DFT results

Task: estimate the r2SCAN result for Al₂PdIr₂MnTi₂ (#115).
Answer: first-neighbor distance r(Ti–Ir) 2.57 angstrom, first-neighbor distance r(Ti–Mn) 2.57 angstrom, first-neighbor distance r(Ir–Al) 2.60 angstrom, first-neighbor distance r(Mn–Al) 2.60 angstrom and first-neighbor distance r(Pd–Al) 2.64 angstrom

Q: What does r2SCAN give for Al₂O₃ (aluminum oxide) (#15)?
A: The me* is 0.41 m_e.

Task: estimate the r2SCAN+rVV10 result for HgCuAgI₄ (#16).
Answer: me* 0.29 m_e

Task: estimate the HSE06 result for Ba3Sb4O (P21/c).
Answer: theoretical band gap Eg 0.75 eV

Q: What does r2SCAN+rVV10 give for HgTlK₂Br₅ (#36)?
A: The mean Bader charge on potassium atoms is 0.85 e, the mean Bader charge on thallium atoms is 0.65 e, the mean Bader charge on mercury atoms is 0.77 e and the mean Bader charge on bromine atoms is -0.62 e.

Task: estimate the r2SCAN+rVV10 result for C₁₁H₁₇ClO₂ (#2).
Answer: theoretical band gap Eg 4.57 eV

Task: estimate the HSE06 result for K₂BaN₄O₈ (#12).
Answer: theoretical lowest direct bandgap 4.16 eV and theoretical band gap with SOC 4.16 eV

Q: What does r2SCAN give for YNb4N6 (Cmcm)?
A: The resistivity–mean free path product along the worst axis is 135 ×10⁻¹⁶ Ω m².

Task: estimate the r2SCAN+rVV10 result for HfRbCsBr₆ (#163).
Answer: zz component of the Cs electric-field-gradient tensor in its principal axis system 4.56 ×10²¹ V/m², (Vxx − Vyy)/Vzz at the Cs site 0.00, modulus of the cesium nuclear quadrupole coupling e²Qq/h 0.378 MHz, highest-frequency Cs NQR line 0.081 MHz, zz component of the Rb electric-field-gradient tensor in its principal axis system 2.23 ×10²¹ V/m² and (Vxx − Vyy)/Vzz at the Rb site 0.00

Q: What does r2SCAN give for In7Sn5 (Pmm2)?
A: The ⟨V_Bader⟩(In) is 26.1 Å³ and the ⟨V_Bader⟩(Sn) is 28.0 Å³.

Task: estimate the r2SCAN+rVV10 shifted to the HSE06 gap result for C12H14N2OS (P-1).
Answer: long-wavelength index of refraction 1.78, high-frequency dielectric constant 3.17, RI at 589 nm 1.82, Δn (long-wavelength limit) 0.247, birefringence Δn at 589 nm 0.282 and Abbe coefficient 23

Task: estimate the r2SCAN result for Al₆AuSr₂Si₄ (#166).
Answer: G 44.2 GPa, modulus of elasticity 110 GPa, Poisson's ratio 0.24, ρ_calc 3.83 g cm⁻³, bulk modulus 70.5 GPa and universal anisotropy 0.40